Computed values

the reaction Ru(Me-amd)(CO)* → Ru(CO)* + Me-amd* on Ru(0001), Me-amd: N,N'-dimethylacetamidinate by rev-vdW-DF2 (remark: this method puts whole depositions too far uphill) → reaction energy (each species adsorbed separately) 0.25 eV
the reaction (CH3)3CNH2* → (CH3)3CNH* + H* on Mo(111) by r²SCAN+rVV10//rev-vdW-DF2 (remark: not checked against measurements) → reaction energy (each species adsorbed separately) -0.97 eV
loss of one Cl atom from adsorbed Nb(CH3)Cl to the surface, forming Nb(CH3)* and Cl*, on Si-terminated NbSi2(10-12) by rev-vdW-DF2 (remark: this method puts whole depositions too far uphill) → reaction energy (each species adsorbed separately) 0.30 eV
TiN (100), bare, reaction [C4H9O3P]H* + MoO2Cl2 → [C4H9O3P]MoO2Cl* + HCl at a full inhibitor layer of butylphosphonic acid (bound by BuPO3H2 → PC4H10O3* + ½ H2; 5.6 per nm²), less one molecule per cell,, 1.78 nm² cell by optB88-vdW//r²SCAN+rVV10 (remark: not checked against measurements) → reaction energy (from the separated reactants to the adsorbed products) -0.35 eV, reaction energy (from the separated reactants to the separated products) -0.30 eV
organosilicate glass (SiCOH) with 25% of its bridges as Si-CH2-Si (Si32C16O48H32 model), reaction Si-O + NH3 → Si-NH2 + H-O of one molecule with one Si-O bond, at one 1.62 Å bond picked as typical, with the attacked Si bonded to 4 O, and the leaving O to 2 Si at an angle of 144° to the bond by PBE0-D3(BJ) on r²SCAN+rVV10 geometries (remark: the same calculation in r2SCAN+rVV10 missed its lab check on reaction energies; the glass is a bond-switching model) → reaction energy (from the free gas and the empty glass, negative if favourable) 1.16 eV
bare W(110), reaction MoCp2H2 → C10H11Mo* + H* (by C-H scission; MoCp2H2 = bis(cyclopentadienyl)dihydridomolybdenum) at a full inhibitor layer of bis(dimethylamino)dimethylsilane (bound by SiMe2(NMe2)2 → SiC4H12N* + C2H6N*; 1.3 per nm²), 1.48 nm² cell by rev-vdW-DF2//r²SCAN+rVV10 (remark: not checked against measurements; other bonds change too; the inhibitors move aside, over an unknown barrier) → reaction energy (from the separated reactants to the adsorbed products) -0.34 eV
methylated amorphous SiO2 (a model of SiOCH), with 2.8 Si-CH3 and 1.4 OH per nm², reaction Ru(tmm)(CO)3 → Ru(tmm)(CO)2* + CO (Ru(tmm)(CO)3 = tricarbonyl(trimethylenemethane)ruthenium) at a full inhibitor layer of butyltrihydroxysilane (bound by Si(nBu)(OH)3 → SiC4H11O3* + H*; 2.8 per nm²), less one molecule per cell,, 1.45 nm² cell by r²SCAN+rVV10 (remark: not checked against measurements; one patch of a glass that a learned potential made; the slab may have a lower form) → reaction energy (from the separated reactants to the adsorbed products) 1.08 eV, reaction energy (from the separated reactants to the separated products) 1.31 eV
CH3CCHCH* ⟶ CH2CCHCH* + H* at the Si-terminated (011) facet of PtSi (lattice constants b < a < c) by RPBE//rev-vdW-DF2 (remark: not checked against measurements) → reaction energy (each species adsorbed separately) -0.23 eV
loss of one H atom from adsorbed CH3CH2C to the surface, forming CH3CHC* and H*, on Si-terminated TaSi2(10-12) by rev-vdW-DF2 (remark: not checked against measurements) → reaction energy (each species adsorbed separately) 0.06 eV
AlN(10-10) with adsorbed NH2 (one per top Al) and H (one per top N), reaction N-H* + N-AlCl2* → (N)2AlCl* + HCl (later ligand exchange; following N-H* + AlCl3 → N-AlCl2* + HCl; the grafted Al is bonded to one N and two NH2 of the surface), 0.93 nm² cell by ωB97M-V//r²SCAN+rVV10 (remark: not checked against measurements) → reaction energy (to the separated products, at the best site found) 2.67 eV
surface product of WF6 + N-H* → N-WF5* + HF on a-Si3N4 with 4.3 NH2 and 4.3 NH sites per square nanometer, reaction WF5* + H2 → WHF4* + HF, 1.16 nm² cell by r²SCAN+rVV10 (remark: not checked against measurements; its edge-sharing tetrahedra may be unusually reactive; one patch of a glass that a learned potential made; the precursor's own reaction is doubtful; the slab has a lower form) → reaction energy (from the separated reactants to the separated products) 1.58 eV, reaction energy (from the separated reactants to the separated products, with the surface annealed) 1.43 eV
surface reaction Ta(HBr)(NH)Br3* → Ta(NH)Br3* + HBr* on the N termination of ε-phase TaN(10-11) by optB88-vdW//rev-vdW-DF2 (remark: this method puts whole depositions too far uphill) → reaction energy (each species adsorbed separately) -0.93 eV